With DFT (PBEsol), we obtain for interstitial C at the Σ7 (321)[-111] symmetric tilt grain boundary in CsCl-type NiAl (areal solute density 1.09 atoms/nm²) (remark: not checked against measurements) a segregation energy at the most favourable site relative to the corresponding bulk NiAl site, negative if bound of -1.76 eV.